crystal; symmetry; theory; result
Li4Pu3AsS8; R-3m; DFT-r2SCAN; "number of electrons in occupied 3p states per S atom 4.7; S 3p-band center vs. VBM (occupied states) -3.10 eV"
Ga3Ni4Ba2Si; P-4m2, #115; DFT-r2SCAN; "average Ba Bader charge 1.24 e; average Ni Bader charge -0.57 e; average Ga Bader charge -0.08 e; average Si Bader charge 0.02 e"
Al2TaHf3C2; P3m1, #156; DFT-r2SCAN; "lightness in the CIE L*a*b* color space 72; CIELAB a* (+ red, − green) 3; CIELAB yellow-blue coordinate b* 0.00; chroma (C*ab) 3"
Cd2Mn2O7; P-1; r2SCAN+U; volume 12.4 Å3/atom